First-principles data

PbCd4SeTe4 (Fmmm)
functional: PET-MAD-S 1.6 (machine-learned potential)
volume: 28.4 Å³ per atom